First-principles data

Formula, Space group, Case, Theory, Remark, Result
ZrCp(NMe2)3 adsorbed on a free monolayer of WS2, -, "intact molecule, surface coverage 0.72 nm^-2", r2SCAN+rVV10, not checked against measurements, adsorption energy (negative if bound) -0.75 eV
the third transition state in the aqueous cleavage of the Si-O bond of Si(OH)3-OSO2OH (a cluster model of SiO2 in sulfuric acid) by H3PO4 with H3O⁺, -, "3 further explicit waters, etchant at 1 mol/L, its parts already together, associative path; at this point: Si-O breaks", B3LYP-D4/C-PCM, -, Si-O bond distance (bond to the leaving group) 2.201 Å; magnitude of the imaginary frequency ν‡ 81 1/cm
uncoated TiN(100) substrate, -, "ordered monolayer of the sulfonic acid C10H5F17O3S (R-SO3H → RSO3* + ½ H2, R = 1H,1H,2H,2H-perfluorodecyl), molecules packed at 3.2 per nm², 2 to a cell", rev-vdW-DF2, this kind of calculation missed its lab check; such changes were mostly too negative, ΔWF upon coating 2.14 eV
ScAl, "Pm-3m, no. 221", "silicon impurity atoms dissolved, element-rich limits at μi = μi(pure element) or where a vacancy formation energy reaches zero, other compounds neglected", PBEsol on r2SCAN geometries, the same calculation in r2SCAN missed its lab check; may not be converged with the cell's size; this route is in doubt, "equilibrium activation energy for diffusion by the Sc vacancy mechanism, relative to its most stable site (Sc-rich limit) 4.47 eV; activation energy for Sc-vacancy-mediated diffusion at equilibrium under Al-rich conditions, referenced to the most stable site 1.67 eV"
the reaction Ru(PhEt)(chd)* → Ru(PhEt)* + chd* on Ru(0001) precovered with 7.5 O per nm², -, "1.59 nm² cell, PhEt: ethylbenzene, chd: 1,3-cyclohexadiene", harmonic transition-state theory on RPBE//rev-vdW-DF2, "the path may rise further; only an estimate, as no saddle converged; may be too fast, as any rise to the separated fragments isn't counted; the reactant is unbound in this method, so this means little", log₁₀ of the forward rate constant kf (s⁻¹) at 200 °C 0.0; log₁₀ of the forward rate constant kf (s⁻¹) at 300 °C 2.2; log₁₀ of the forward rate constant kf (s⁻¹) at 400 °C 3.7
PH3 on clean TiC(100), -, "intact molecule, surface coverage 0.82 nm^-2", vdW-DF2, "the same calculation in r2SCAN+rVV10 missed its lab check; at best metastable, as a reacted form is lower in r2SCAN+rVV10", adsorption energy (negative if bound) -0.50 eV
Al2O3-on-GaN heterostructure with (0001) substrate orientation, -, Ga atom (bonded to 1 O at 1.89 Å and 3 N at 1.95 to 1.96 Å; 2.3 Å from the defect's centre; 0.7 Å into the GaN from the interface at the Ga face (0001) of GaN) at interstitial H (charge +1; 2.2 Å into the GaN from the interface at the Ga face (0001) of GaN) in a stack, PBEsol ΔSCF on HSE06 geometries, atoms' shifts narrowly missed their lab check; one small model of the interface; the glass has partly ordered, "Ga 2p CLS vs. the same atom with the defect absent 0.37 eV; Ga 2p core-level shift in the initial-state approximation, with respect to the same atom in the absence of the defect 0.35 eV; final-state (screening) contribution to the Ga 2p binding energy shift relative to the same atom in the defect-free structure 0.02 eV"
zircon-type ZrSiO4, -, "substitutional F on the O site, q = 0, S = 1/2, approximate Cs symmetry", DD-PBE0 on HSE06 geometries, this charge is never the stable one, integrated spin density summed over all F sites 0.06 electrons; integrated spin density summed over all O sites 0.18 electrons; integrated spin density summed over all Si sites 0.01 electrons; integrated spin density summed over all Zr sites 0.75 electrons